Calculated properties

Crystal  Symmetry  System  Theory  Density of states within about 0.2 eV of the Fermi level [states/eV per atom]
ZrSc3(0001) surface  P6_3/mmc, no. 194  5.1 Å film  TM  1.964